{"compound": "In₂S₃ (indium(III) sulfide)", "space_group": "R-3c, No. 167", "system": "(10-10) plane strained biaxially by -0.5%", "method": "DD-r2SCANH", "calculated Eg^dir [eV]": 2.049, "lab value": "unstrained In2S3 (β, tetragonal, spinel type, I41/amd): smallest direct gap 2.03 eV"}
{"compound": "GaSeF", "space_group": "C2/m", "method": "rVV10", "calculated Eg^dir [eV]": 1.793}
{"compound": "Cd4MgZnSe5Te", "space_group": "Cm", "method": "LDA", "calculated Eg^dir [eV]": 0.553}
{"compound": "K₂SrOsO₆", "space_group": "Fm-3m, No. 225", "method": "PBEsol", "remark": "doubtful: two programs disagree under PBEsol", "calculated Eg^dir [eV]": 1.038}